[OFR2] tetragonal SiS2 (I-42d): onset of the high-absorption region (α ≥ 10/μm) = 3.966 eV, reflectance at 589 nm = 19.05 %, refractive index at 589 nm = 2.549, optical constant k at λ = 589 nm = 0.000, refractive index at 193 nm = 2.398, optical constant k at λ = 193 nm = 1.950
[r2SCAN] pyrite-type magnesium peroxide, Pd substitutional on Mg (Pd_Mg), 1-in-16 replacement: cell parameter a = 4.856 angstrom, average distance from the dopant site to its 6 nearest neighbors = 2.194 angstrom, volume change per atom = 1.345 %
[PBEsol] NiGeO3 (0001) surface (No. 148), slab thickness = 18.2 Å: net spin moment = 0.40 μB per atom
[HSEsol] LiMgInO3 (Imm2), (010) surface, 8.6 Å film: electron affinity = 2.62 eV
[vdW-DF-C09] ordered MoS1.5Te0.5 (No. 25), Fe substitutional on Mo (Fe_Mo) (site 4 of 4), 1-in-8 replacement: largest local spin magnetic moment μ_spin = 1.885 μB
[r2SCAN] Zr3Nb3C2N4 (No. 99), neutral vacancy on the Nb sublattice (V_Nb) (site 2 of 3), simulation box of 48 atoms: avg. 1NN radial relaxation around the defect (+ outward, − inward) = -0.005 angstrom, greatest distance moved by any host atom = 0.116 angstrom
[PET-MAD-S 1.6+D3(BJ) (machine-learned potential)] CdAlCl4 (P-1): volume per atom = 26.9 Å^3/atom
[LDA] iridium germanide IrGe (No. 62), (100) surface, slab thickness = 13.9 Å (remark: doubtful: it includes the strain energy of another functional's geometry): surface energy per unit area = 2.45 J/m^2
[r2SCAN+rVV10] NbWMoCo5 intermetallic (No. 38): density of states N(E) averaged over approximately EF ± 0.4 eV = 0.872 states/eV per atom, spin polarization around the Fermi energy = -7.71 %, largest local spin magnetic moment μ_spin = 1.382 μB
[HSE06] PbBi3Fe3TiO12 (No. 1), neutral vacancy on the O sublattice (V_O) (site 6 of 12), 40-site supercell, all Δμ = 0 relative to the elemental phases (remark: not the ground state; doubtful: it includes the strain energy of another functional's geometry): E_f = 3.29 eV
[r2SCAN] Cd2SnO4 (Pbam), Zr substituting for Cd, 1 in 8: cell parameter a = 5.588 angstrom, unit cell dimension b = 10.03 angstrom, c-axis lattice parameter = 3.241 angstrom, average distance from the dopant site to its 6 nearest neighbors = 2.180 angstrom, volume change per atom = 2.259 %
[HSE06+D3(BJ)] gallium(II) sulfide (No. 166), Sc substitutional on Ga (Sc_Ga), 1-in-14 replacement (remark: doubtful: it includes the strain energy of another functional's geometry): substitution energy = -1.35 eV
[r2SCAN] CaLaNiCu (Amm2), (010) surface, 7.9 Å film: E_vac − EF = 3.05 eV
[HISS] CaPdAuGa2 (P4/nmm), (100) surface, 6.3 Å film (remark: doubtful: it includes the strain energy of another functional's geometry): surface energy per unit area = 0.99 J/m^2
[PBEsol] Nb2Ni intermetallic (No. 129): density of states N(E) averaged over approximately EF ± 0.4 eV = 0.900 states/eV per atom
[PBEsol] barium titanium ruthenium oxide Ba2TiRuO6 (No. 225), neutral Ru on the Ti site (Ru_Ti), 40-site supercell, all Δμ = 0 relative to the elemental phases: E_f = 7.11 eV
[r2SCAN] Sc4CoNi3 intermetallic (No. 123), (110) surface, slab thickness = 8.8 Å: net spin moment = 0.11 μB per atom
[MS0] Sc2AgGa2 intermetallic (No. 127), neutral vacancy on the Ga sublattice (V_Ga), simulation box of 30 atoms: density of states N(E) averaged over approximately EF ± 0.4 eV = 0.613 states/eV per atom
[r2SCAN] YPdAl5 (P4/mmm), neutral Pd-on-Al antisite (12-fold site), 28-atom cell: avg. 1NN radial relaxation around the defect (+ outward, − inward) = -0.049 angstrom, greatest distance moved by any host atom = 0.113 angstrom
[rev-vdW-DF2] MnRhCl6 (C2): E_form = -0.94 eV/atom
[PET-OMAD-S (machine-learned potential)] Mg2CdHg4Te7 (R3m), neutral Te vacancy (site 3 of 7), 42-atom cell, from the pure elements: E_f = 1.27 eV
[PBEsol] silver chromium gallium fluoride Ag2CrGaF8 (No. 65), neutral vacancy on the F sublattice (V_F) (next to 1 Ga), simulation box of 24 atoms (remark: doubtful: the moment doesn't fit the electron count, so bands are partly filled on this k-mesh): total spin magnetic moment of the cell = 6.258 μB, largest local spin magnetic moment μ_spin = 2.479 μB
[r2SCAN] AcLaTl2TeSe3 (No. 6): E_form = -1.58 eV/atom
[r2SCAN] ordered Pb3SnS3.5Se0.5 (No. 47), Cu substitutional on Sn (Cu_Sn), 1-in-4 replacement (remark: doubtful: the cell's symmetry or starting geometry may have kept it from a lower structure): cell parameter a = 4.203 angstrom, unit cell dimension b = 8.369 angstrom, c-axis lattice parameter = 11.81 angstrom, average distance from the dopant site to its 6 nearest neighbors = 2.755 angstrom, volume change per atom = -2.036 %